HSE06+D3(BJ) run on H₄SnP₂F₂ (#12), (001) in-plane biaxial strain of -1% finished: theoretical Eg (direct) = 2.454 eV, strain energy per atom = 0.601 meV atom⁻¹, mean in-plane normal stress in the tension-positive convention = -0.700 GPa
hybrid DFT (HSE06) run on CsYSSe (#160) finished: theoretical Eg (direct) = 3.449 eV
DD-r²SCANH run on GeBiTe₃ (#148) finished: theoretical Eg (direct) = 0.907 eV
rev-vdW-DF2 run on Pb₄SnS₃Se₂ (#44) finished: theoretical Eg (direct) = 0.231 eV